Simulation summary

Q: What does DFT (r2SCAN) give for a neutral V_Mo center in Sc₂MoGa₅ (space group I4mm, #107) (supercell of 32 atoms)?
A: The near-Fermi-level density of states (DOS, window half-width ≈ 0.4 eV) is 0.399 states/eV per atom.

Task: estimate the EV93 result for Mg₄IrRhGe₂ (space group P6̄m2, #187) (remark: doubtful).
Answer: near-Fermi-level density of states (DOS, window half-width ≈ 0.4 eV) 0.269 states/eV per atom